Calculated properties

1. MgO2 (Pa-3), (110) surface, 5.1 Å film: PET-MAD-S 1.6 (machine-learned potential) E_surf 2.06 J m-2
2. CuSbS2 (C2/c), (001) face, film 10.6 angstroms in thickness: MS-B86bl (remark: doubtful: it includes the strain energy of another functional's geometry) E_surf -0.12 J m-2